Computed values

Task: estimate the HISS result for the Nb-W-Mo compound Nb2W3Mo2 (#166).
Answer: density of states within about 0.4 eV of the Fermi energy 0.349 states/eV per atom

Q: What does HSE06 give for the (110) face of Y-Sc-Pd compound YSc2Pd3 (#123) (7.1-Å-thick slab)?
A: The workfunction is 3.42 eV.

Task: estimate the MACE-MPA-0 (machine-learned potential) result for sodium platinum oxide (Na4PtO4) (#87).
Answer: modulus of rigidity (Hill average) 17.17 GPa, E_Hill 44.80 GPa, elastic tensor component C11 49.19 GPa, elastic tensor component C12 17.91 GPa, elastic tensor component C13 35.48 GPa and elastic tensor component C33 111.6 GPa

Task: estimate the r²SCAN result for ordered Sn0.5Ge0.5 (#156).
Answer: density of states within about 0.4 eV of the Fermi energy 0.109 states/eV per atom

Task: estimate the r2SCAN+D3(BJ)-ATM result for zinc silver selenide (Zn8AgSe9) (#160) (distant dopant pair).
Answer: pairwise interaction energy ΔE_int (positive = repulsive) -0.130 eV

Q: What does r²SCAN give for the (101) face of Cl6PoRb2 (#87) (6.0-Å-thick slab)?
A: The specific surface energy is 0.07 J/m^2.

Q: What does HISS give for the point defect Nb_In in indium arsenide (with 25% niobium)?
A: The calculated maximum gap around the Fermi energy is 0.902 eV, the calculated HOMO-LUMO energy gap ΔEHL is 0.902 eV, the total spin moment ms of the cell is 2 μ_B and the largest on-site spin moment is 1.482 μ_B.
Measurements on undoped InAs (zinc blende, F-43m) find a band gap of 0.36 eV.

Q: What does r²SCAN give for the point defect Ta_Ti^0 (site 1 of 2) in ordered TiTa0.25Nb0.75C2 (#12) (supercell of 48 atoms)?
A: The average outward movement of the atoms coordinating the defect site is 0.012 Å and the maximum atomic displacement in the host lattice is 0.021 Å.

Q: What does PET-OMat-S (machine-learned potential) give for the (010) surface of Co2Pd2Ni3 (Imm2) (8.8 Å film)?
A: The specific surface energy is 2.14 J/m^2.

Task: estimate the PET-OMat-S (machine-learned potential) result for the (010) surface of Na3SbCo2O6 (C2/m) (4.5 Å film).
Answer: specific surface energy 0.82 J/m^2

Q: What does SG4 give for tantalum disilicide (#153)?
A: The density of states within about 0.4 eV of the Fermi energy is 0.307 states/eV per atom.

Task: estimate the LDA result for the (010) face of rubidium silver tantalum sulfide (Rb2AgTaS4) (#70) (10.1-Å-thick slab).
Answer: ionisation energy 4.81 eV

Q: What does PBEsol give for the (11-20) face of GeO6PbTe (#149) (7.7-Å-thick slab)?
A: The electron affinity χ is 4.94 eV.

Q: What does PBEsol give for the (10-10) face of Mn-Ni-Ga compound MnNi3Ga2 (#164) (10.5-Å-thick slab)?
A: The density of states within about 0.2 eV of the Fermi energy is 0.620 states/eV per atom, the spin polarization near EF is -22.01 % and the largest on-site spin moment is 3.325 μ_B.

Q: What does HSE06+SOC give for Ir substituting for Rh in a sheet of RhSbS3 (1 in 8)?
A: The electron affinity χ is 4.48 eV.

Task: estimate the r²SCAN result for ordered Si0.5Ge0.25Sn0.25 (#42).
Answer: unit cell dimension a 4.035 Å, b 9.731 Å and cell length c 10.36 Å

Q: What does HSE06 give for the (11-20) surface of La2PAs (R-3m) (8.5 Å film)?
A: The calculated min. direct gap is 0.857 eV.

Q: What does r²SCAN give for the point defect V_C^0 (next to 2 Ta and 4 Ti) in tantalum titanium carbide (TaTi4C5) (#87) (supercell of 30 atoms)?
A: The density of states within about 0.4 eV of the Fermi energy is 0.210 states/eV per atom.

Task: estimate the optB88-vdW result for the point defect In_As^0 (site 2 of 2) in As2In6N3P (#8) (36-atom host supercell, chemical potentials taken from the elemental phases) (remark: doubtful: it includes the strain energy of another functional's geometry).
Answer: formation enthalpy 1.87 eV

Q: What does r²SCAN give for the Zr-Sc-Pb compound Zr7ScPb8 (#8)?
A: The density of states within about 0.4 eV of the Fermi energy is 0.431 states/eV per atom and the energy relative to the composition-weighted average of ScPb and ZrPb in their Pnma forms is -2.463 meV per atom.

Task: estimate the PBEsol+DMFT result for Ge substituting for C (next to 3 Mo and 1 W) in W2MoSiC4 (P3m1) (1 in 16).
Answer: highest long-lived on-site d-electron moment in the paramagnetic (PM) phase 0.166 μ_B and largest instantaneous d-shell magnetic moment 1.747 μ_B

Task: estimate the WC result for Nb substituting for Co in VCo3 (Pm-3m) (16.7% Nb).
Answer: density of states within about 0.4 eV of the Fermi energy 1.031 states/eV per atom

Q: What does PET-OMat-S (machine-learned potential) give for the (110) surface of Nb4Pt (C2/m) (13.0 Å film)?
A: The specific surface energy is 2.14 J/m^2.

Q: What does PBEsol give for Co10Mo2RhRuW2 (#44)?
A: The heat of formation is -0.11 eV atom⁻¹.

Task: estimate the PET-OMat-S (machine-learned potential) result for nickel silicide (Ni7Si3) (#12).
Answer: heat of formation -0.49 eV atom⁻¹

Task: estimate the vdW-DF2 result for BaGa2Al4 (Cmmm) (remark: doubtful: it includes the strain energy of another functional's geometry).
Answer: heat of formation -0.23 eV atom⁻¹

Q: What does r²SCAN give for Au substituting for Zn in Cu7Zn (Fm-3m) (1 in 4)?
A: The density of states within about 0.4 eV of the Fermi energy is 0.279 states/eV per atom.

Q: What does r²SCAN give for the point defect Si_Al in zinc chromium aluminum sulfide (ZnCrAlS4) (#74) (1 out of 4)?
A: The unit cell dimension a is 7.065 Å, the b is 7.055 Å, the cell length c is 9.989 Å, the average distance from the dopant site to its 6 nearest neighbors is 2.382 Å and the atomic volume change ΔΩ/Ω0 is -0.615 %.

Task: estimate the r2SCAN+D3(BJ) result for a freestanding sheet of H2S2Sr (#164) (1-layer) (remark: doubtful).
Answer: me* 0.79 m_0

Task: estimate the WC result for the (001) face of Mg-Pd-Ga compound Mg2Pd2Ga3 (#12) (12.4-Å-thick slab).
Answer: workfunction 4.00 eV

Q: What does PBEsol give for the point defect Fe_Al in tantalum molybdenum aluminum nitride (Ta2MoAlN2) (#129) (1 out of 8) (remark: doubtful)?
A: The substitutional energy is -1.01 eV.

Task: estimate the HSE06 result for the (010) face of ordered GaP0.4Sb0.6 (#44) (10.3-Å-thick slab).
Answer: electron affinity χ 4.12 eV